Computed values

* CaC2-type KO2: rVV10 m_spin(O) 0.33 μ_B
* tetragonal CsO2 [I4/mmm, No. 139]: PBEsol m_spin(O) 0.32 μ_B